compound; symmetry; case; method; surface energy [J/m2]
(100)-oriented AlNiRhY2 surface; Imm2, orthorhombic; 4.1 Å thin film; PBEsol; 1.44